Simulation summary

DD-PBE0 on HSE06 geometries predicts that a defect pair of a barium-for-hafnium substitution and a tungsten-for-hafnium substitution (BaHf–WHf) in monoclinic hafnium oxide (P21/c) (charge +1, spin 1/2, about C1 symmetry, nucleus: O with 3 Hf at 2.05 to 2.12 Å, 2.65 Å from the atom with the most spin) (remark: a lower, rearranged state exists) has an isotropic ¹⁷O HFCC of -6.37 MHz, a ¹⁷O dipolar hyperfine coupling T (A∥ = a_iso + 2T) of -4.31 MHz, an eQV_zz/h at the ¹⁷O nucleus of -0.69 MHz and a site spin magnetisation (Voronoi-cell integration) of 0.024 electrons.
HSE predicts that a defect pair of a carbon-for-oxygen substitution and a zinc-for-aluminum substitution (CO–ZnAl) in alpha-alumina (R-3c) (charge -1, spin 1, about C1 symmetry, nucleus: O with 3 Al at 1.81 to 1.97 Å and 1 Zn at 2.16 Å, 2.64 Å from the atom with the most spin) has an isotropic ¹⁷O HFCC of -20.8 MHz, a ¹⁷O dipolar hyperfine coupling T (A∥ = a_iso + 2T) of -5.96 MHz, an eQV_zz/h at the ¹⁷O nucleus of 2.20 MHz, an electric field gradient asymmetry parameter of 0.63, a site spin magnetisation (Voronoi-cell integration) of 0.073 electrons and an atomic s spin population ρ_s (PAW sphere) of 0.005 electrons.
HSE gives Cr on Zr's site in monoclinic ZrO2 (P21/c) (charge +1, spin 1/2, about C1 symmetry, nucleus: O with 1 Cr at 1.84 Å and 2 Zr at 2.11 to 2.13 Å, 1.84 Å from the atom with the most spin) an isotropic ¹⁷O HFCC of 4.07 MHz, a ¹⁷O dipolar hyperfine coupling T (A∥ = a_iso + 2T) of -6.03 MHz, an eQV_zz/h at the ¹⁷O nucleus of -4.01 MHz, an electric field gradient asymmetry parameter of 0.09, a site spin magnetisation (Voronoi-cell integration) of -0.018 electrons and an atomic s spin population ρ_s (PAW sphere) of -0.001 electrons.
HSE gives a rhenium-for-zinc substitution (ReZn) in B4 zinc oxide (charge +3, spin 1, about C3v symmetry, nucleus: O with 4 Zn at 1.93 to 1.99 Å, 3.99 Å from the atom with the most spin, mean of 6 alike) an isotropic ¹⁷O HFCC of -1.26 MHz, a ¹⁷O dipolar hyperfine coupling T (A∥ = a_iso + 2T) of -0.31 MHz, an eQV_zz/h at the ¹⁷O nucleus of -0.37 MHz, an electric field gradient asymmetry parameter of 0.65, a site spin magnetisation (Voronoi-cell integration) of 0.003 electrons and a p-orbital spin population in the atom's PAW sphere of 0.002 electrons.
PBEsol on HSE06 geometries gives a defect pair of a germanium-for-yttrium substitution and a nitrogen-for-oxygen substitution (GeY–NO) in cubic yttrium oxide (charge -1, spin 1/2, on the Y site with 6 O at a mean 2.28 Å, about C1 symmetry, nucleus: O with 3 Y at 2.15 to 2.21 Å, 2.84 Å from the atom with the most spin) (remark: this charge is never the stable one) an isotropic ¹⁷O HFCC of -9.92 MHz, a ¹⁷O dipolar hyperfine coupling T (A∥ = a_iso + 2T) of -2.18 MHz, an eQV_zz/h at the ¹⁷O nucleus of 0.87 MHz and a site spin magnetisation (Voronoi-cell integration) of 0.021 electrons.